PET-OMAD-S (machine-learned potential) predicts that CsAlSi in P-6m2 has a lowest optical-branch frequency at the BZ center (negative for an imaginary mode) of 70.77 cm^-1.

PET-MAD-S 1.6 (machine-learned potential) gives NbAs in I4<sub>1</sub>md (+3.6% [100]/[001] shear strain) a lowest optical-branch frequency at the BZ center (negative for an imaginary mode) of 145.7 cm^-1.

DFT (PBEsol) predicts that Ag<sub>2</sub>ScBO<sub>4</sub> in I-4 (+2.4% [100]/[001] shear strain) has a lowest optical-branch frequency at the BZ center (negative for an imaginary mode) of 58.15 cm^-1, a mean clamped-ion dielectric constant of 5.242 and a long-wavelength index of refraction (isotropic average) of 2.290.

HSE06 hybrid DFT predicts that Ga<sub>2</sub>Al<sub>2</sub>As<sub>3</sub>Sb in C2 has a lowest optical-branch frequency at the BZ center (negative for an imaginary mode) of 81.55 cm^-1.

DFT (PBEsol) predicts that VIrCo in P6<sub>3</sub>/mmc (ε<sub>biax</sub> = +1.5% in the (0001) plane, all other strains zero) has a lowest optical-branch frequency at the BZ center (negative for an imaginary mode) of 105.4 cm^-1.

rVV10 predicts that BiN2F5 in Immm (+1.2% shear strain between [010] and [100]) has a lowest optical-branch frequency at the BZ center (negative for an imaginary mode) of 39.33 cm^-1.

MACE-MPA-0 (machine-learned potential) predicts that Zr<sub>2</sub>NbIn in P4/mmm has a lowest optical-branch frequency at the BZ center (negative for an imaginary mode) of 110.4 cm^-1.

DFT (PBEsol) gives SrMg<sub>2</sub>O<sub>3</sub> in Immm a lowest optical-branch frequency at the BZ center (negative for an imaginary mode) of 104.4 cm^-1, a mean clamped-ion dielectric constant of 3.586 and a long-wavelength index of refraction (isotropic average) of 1.894.

rVV10 gives YVS<sub>4</sub> in P-1 (under an applied pressure of 3 GPa) a lowest optical-branch frequency at the BZ center (negative for an imaginary mode) of 82.84 cm^-1.

DFT (PBEsol) gives KNaPb<sub>2</sub>Br<sub>6</sub> in R3 (+2.4% [1-100] uniaxial strain, lateral dimensions fixed) a lowest optical-branch frequency at the BZ center (negative for an imaginary mode) of 38.60 cm^-1, a mean clamped-ion dielectric constant of 4.200 and a long-wavelength index of refraction (isotropic average) of 2.049.

DFT (PBEsol) predicts that InAl3PSb3 in R3m has a lowest optical-branch frequency at the BZ center (negative for an imaginary mode) of 38.93 cm^-1.

DFT (PBEsol) gives Zr<sub>6</sub>AlSn in P4/mmm a lowest optical-branch frequency at the BZ center (negative for an imaginary mode) of 108.1 cm^-1, a ρ<sub>ph</sub>(300 K) in the ab plane of 60.61 uOhm cm, a ρ<sub>ph</sub>(300 K) along c of 61.83 uOhm cm, an electron-phonon mass enhancement parameter λ of 0.755 and an average distance an electron travels between collisions at 300 K of 2.973 nm.

r2SCAN meta-GGA predicts that Sr<sub>5</sub>Se<sub>4</sub>Te in Immm has a lowest optical-branch frequency at the BZ center (negative for an imaginary mode) of 57.64 cm^-1, a mean clamped-ion dielectric constant of 4.836 and a long-wavelength index of refraction (isotropic average) of 2.199.

r2SCAN meta-GGA gives ScInAl<sub>2</sub>N<sub>4</sub> in P-4m2 a lowest optical-branch frequency at the BZ center (negative for an imaginary mode) of 120.4 cm^-1.

PET-OMat-S (machine-learned potential) predicts that FeSi2 in P4/mmm has a lowest optical-branch frequency at the BZ center (negative for an imaginary mode) of 214.6 cm^-1.

HSE06 hybrid DFT gives Sc<sub>6</sub>Cu<sub>4</sub>AlIn in I4/mmm a lowest optical-branch frequency at the BZ center (negative for an imaginary mode) of 40.49 cm^-1.

r2SCAN meta-GGA predicts that Sr2RuGa in R3m (at 4.5 GPa) has a lowest optical-branch frequency at the BZ center (negative for an imaginary mode) of 81.77 cm^-1.

r2SCAN meta-GGA predicts that V4SiSnC2 in P-6m2 has a lowest optical-branch frequency at the BZ center (negative for an imaginary mode) of 92.82 cm^-1.

PET-OMAD-S (machine-learned potential) gives NaLi3Be2S4 in Cm (at 2 GPa) a lowest optical-branch frequency at the BZ center (negative for an imaginary mode) of 124.0 cm^-1.

rVV10 predicts that TiWS<sub>2</sub>Te<sub>2</sub> in P3m1 has a lowest optical-branch frequency at the BZ center (negative for an imaginary mode) of 21.57 cm^-1.

r2SCAN meta-GGA predicts that chalcopyrite AgAlTe<sub>2</sub> has a lowest optical-branch frequency at the BZ center (negative for an imaginary mode) of 31.83 cm^-1.

r2SCAN meta-GGA predicts that AlSn<sub>3</sub>Cu<sub>2</sub> in Fmm2 (-3.6% [010] uniaxial strain, lateral dimensions fixed) has a lowest optical-branch frequency at the BZ center (negative for an imaginary mode) of 77.98 cm^-1.

DFT-LDA predicts that 2H-NbS2 in P63/mmc has a lowest optical-branch frequency at the BZ center (negative for an imaginary mode) of 44.95 cm^-1.

SevenNet-0 (machine-learned potential) predicts that Hg<sub>3</sub>Cd<sub>2</sub>Se<sub>5</sub> in R3m has a lowest optical-branch frequency at the BZ center (negative for an imaginary mode) of 16.64 cm^-1.

DFT (PBEsol) predicts that Ti<sub>2</sub>MoRu<sub>9</sub> in P-3m1 has a lowest optical-branch frequency at the BZ center (negative for an imaginary mode) of 93.95 cm^-1.

PET-MAD-S 1.6 (machine-learned potential) predicts that B19 MoRh has a lowest optical-branch frequency at the BZ center (negative for an imaginary mode) of 120.9 cm^-1.

rev-vdW-DF2 predicts that RuAl2 in Fddd (+1.5% uniaxial strain along [010]) has a lowest optical-branch frequency at the BZ center (negative for an imaginary mode) of 123.7 cm^-1.

SevenNet-0 (machine-learned potential) predicts that ZrTi<sub>3</sub>N<sub>2</sub> in Amm2 has a lowest optical-branch frequency at the BZ center (negative for an imaginary mode) of -26.84 cm^-1.

r2SCAN meta-GGA gives InAl<sub>2</sub>N<sub>3</sub> in P-3m1 (under an applied pressure of 3 GPa) a lowest optical-branch frequency at the BZ center (negative for an imaginary mode) of 164.0 cm^-1, an isotropic average of the lattice thermal conductivity tensor at 300 K of 17.42 W/m-K, a lattice contribution to the thermal conductivity normal to the c axis at 300 K of 18.41 W/m-K, a lattice thermal conductivity parallel to c (300 K) of 15.43 W/m-K and an average lattice thermal conductivity of the isotopically pure crystal at 300 K of 17.44 W/m-K.

GFN1-xTB (tight binding) predicts that ω-Nb in P6/mmm (-1.5% uniaxial strain along [1-100]) has a lowest optical-branch frequency at the BZ center (negative for an imaginary mode) of -118.2 cm^-1.

HSE12s predicts that Cu<sub>2</sub>TiAs<sub>2</sub> in P-3m1 has a lowest optical-branch frequency at the BZ center (negative for an imaginary mode) of 107.3 cm^-1.

r2SCAN meta-GGA predicts that YCl in R-3m (remark: doubtful: a missing or small moment may come from starting with too little spin, or none) has a lowest optical-branch frequency at the BZ center (negative for an imaginary mode) of 46.20 cm^-1.